DFT results

Compound; Symmetry; System; Method; Remark; Result
additional phosphorus atom in the amorphous WSi₂ matrix; -; relaxed from the largest voids, mean over sites; r2SCAN; "this method missed its lab check; a learned potential made the glass; single hops understate the barrier to diffusion"; "lowest hopping barrier (single jump) 1.05 eV; solution energy at the transition state of the lowest-barrier hop (bulk P reference) 1.37 eV"
amorphous Si₃N₄ surface terminated with 4.3 NH₂ and 4.3 NH per nm²; -; etch step (*N)2(*NH)Si(NH2) + HF(g) + NH3(g) → (*N)(*NH)SiF(NH2) + *NH + NH3(g) (HF breaking the Si-N back bond (to *N), with NH3 as the proton's relay), at the Si that starts bonded to N at 1.71, N at 1.71, N at 1.81 and N at 1.85 Å, whose 1.81 Å bond breaks, 1.16 nm² cell; HSE06-D3(BJ)//r²SCAN+rVV10; "r2SCAN+rVV10 missed its lab check on barriers; a lower path may exist; its edge-sharing tetrahedra may be unusually reactive; one patch of a glass that a learned potential made; one site of one small amorphous model; the surface is metastable, as it has a lower form"; "saddle-point energy relative to the separated-reactant asymptote 0.53 eV; E(TS) − E(adsorbed products) 1.06 eV"
reaction WOCl4(g) + 3/2 chd(g) → W(s) + 4/3 C6H6(g) + CO(g) + 4 HCl(g); -; chd: 1,3-cyclohexadiene; RPBE//rev-vdW-DF2; this method missed its lab check, putting depositions too far uphill; "ΔE_elec of reaction 2.38 eV; thermodynamic driving force as ΔG of reaction at 200 °C, each gas at 1 bar -0.54 eV; thermodynamic driving force as ΔG of reaction at 300 °C, each gas at 1 bar -1.06 eV; thermodynamic driving force as ΔG of reaction at 400 °C, each gas at 1 bar -1.58 eV"
Hf₀.₅Zr₀.₅O₂ (polar orthorhombic Pca2₁) doped with Sr on 3.12% of the cation sublattice and charge-balanced by vacancies on 1.56% of O sites; -; (001) film at -1% biaxial strain, one quasi-random Zr16Hf15SrO63 cell, lowest unconstrained path found for polarization reversal in 32 formula units; LDA; not checked against measurements; energy barrier for polarization reversal 33.2 meV per formula unit
amorphous In-Ga-Zn-O (In:Ga:Zn = 2:3:1); -; "O atom (bonded to 1 In, 1 Ga and 1 Zn; 2.79 Å from the defect) at an O vacancy holding two H (charge 0; as two H on metals; the missing O was bonded to 1 In and 2 Ga; nearest metals Ga at 2.0 Å, In at 2.1 Å, Ga at 2.5 Å, In at 3.0 Å and Ga at 3.4 Å)"; HSE06 on r²SCAN geometries; "such values missed their lab check; a learned potential made the glass"; ¹⁷O quadrupolar coupling constant C_Q 5.13 MHz
α-cristobalite SiO₂(101) surface with 4.9 single silanol groups per nm²; -; band of the Si-O stretch of O bonded to Mg and Si (one mode per cell) at the reacting site after the step Mg-O-H* + Hf(NMe2)4 → Mg-O-Hf(NMe2)3* + HNMe2 (earlier: MgCp2 binds at O-H and loses Cp as CpH, then H2O replaces the grafted group's Cp with OH, releasing CpH), 1.6 nm² cell; rev-vdW-DF2; "not checked against measurements; the product may have lower forms"; infrared intensity I_⊥ (per cell, field perpendicular to the surface plane) 210 km/mol
amorphous-phase In₂O₃; -; O atom (neighbours In at 2.05 Å (which has 5 O), In at 2.07 Å (5 O), In at 2.09 Å (6 O)), defect-free, quenched sample 6; LAK ΔSCF on r²SCAN geometries; "not checked against measurements; a learned potential made the glass"; O 1s core-level shift (CLS) from the mean O binding energy in the pristine film -0.41 eV
a Ge dangling bond (backed by two Ge and one O) near the interface of GeO2 on Ge(001); -; 0.9 Å into the Ge from interface 1, total charge 0, reaction: Ge-H + NH3 → Ge-NH2 + H2; HSE06; "one path at one site in one model; the bonds that change differ from those named; an end point may not be fully relaxed; may include a change elsewhere in the stack; the path dips below its start; not checked against measurements"; total-energy change from initial to final state -0.44 eV
trinickel silicide; Pm3̄m; chromium at the silicon position; PBEsol on r²SCAN geometries; not checked against measurements; solution energy of Cr relative to bulk Cr and bulk Si 2.44 eV
RuSi; Pm-3m; Mo migration by the vacancy mechanism, on Ru's site, paired with a vacancy of Ru; optB86b-vdW on r²SCAN geometries; "not checked against measurements; may not be converged with the cell's size"; solute–vacancy binding energy (positive = attractive) -0.14 eV
the reaction CHCF* → CCF* + H* on Ir(100); -; -; harmonic transition-state theory on r²SCAN+rVV10//rev-vdW-DF2; the same calculation in rev-vdW-DF2 missed its lab check on barriers; "log₁₀ of the forward rate constant k_f (s⁻¹) at 200 °C 2.1; log₁₀ of the forward rate constant k_f (s⁻¹) at 300 °C 4.1; log₁₀ of the forward rate constant k_f (s⁻¹) at 400 °C 5.5; common logarithm of the rate constant of the back reaction in s⁻¹ per site, at 300 °C and unit coverages 6.2; log10 of the reactive sticking probability at 300 °C 0.0"
amorphous In-Ga-Zn oxide (In:Ga:Zn = 1:1:4); -; "Zn atom (bonded to 4 O; to 5 O without the defect; 3.60 Å from the defect) at interstitial H (charge -1; as H on metal; nearest metals Zn at 1.6 Å, Zn at 1.7 Å, Ga at 3.0 Å, Ga at 3.1 Å and Zn at 3.6 Å)"; r2SCAN; "not checked against measurements; a learned potential made the glass; usually not the lowest form at this charge; without the cell's charged background, about 0.2 eV higher per unit of positive charge; with the core hole its sign may differ"; "initial-state Zn 1s core-level shift (CLS) from the mean Zn binding energy in the defect-free film 0.34 eV; Zn 1s BE shift (initial state only, same atom, defective minus pristine) 0.16 eV"
titanium monosilicide; Pnma; ruthenium at the titanium position, rich limits set by the pure elements or spontaneous vacancies, ignoring other compounds; r2SCAN; not checked against measurements; "defect formation energy of dissolved Ru, Ti-rich chemical potentials, bulk Ru reference 1.54 eV; defect formation energy of dissolved Ru, Si-rich chemical potentials, bulk Ru reference -0.07 eV"
amorphous In-Ga-Zn-O (In:Ga:Zn = 2:1:2); -; O atom (neighbours Ga at 1.91 Å (which has 5 O), Zn at 1.93 Å (4 O), Zn at 1.97 Å (5 O)), defect-free, quenched sample 6, 1 eV broadening, energy scale calibrated to ZnO's measured peak; r²SCAN with half a core hole; "not checked against measurements; a learned potential made the glass"; "σ_peak (O K-edge absorption, 1st of 2 peaks) 1.15 Mb; σ_peak (O K-edge, 2nd of 2 peaks) 0.62 Mb"
(404̄3) twin boundary of WC-structured TaN; -; -; PBEsol; "not checked against measurements; a lower structure may exist; the cut leaves faces that lie above the crystal's plain ones"; work of separation per unit area 4.20 J m⁻²
V_As near the interface of coherently strained Al₀.₂₅Ga₀.₇₅As on GaAs(001); -; 3.5 Å into the GaAs from interface 1, at a site bonded to 4 Ga; r2SCAN; "one site in one model; a metastable level in HSE06; the defect moves or rebonds away from this site; not converged with the cell's size; the same calculation in HSE06 missed its lab check"; "trap energy E_T − E_V for the -1/-2 transition, with respect to the GaAs valence band 0.74 eV; trap energy E_T − E_V for the -2/-3 transition, with respect to the GaAs valence band 0.50 eV"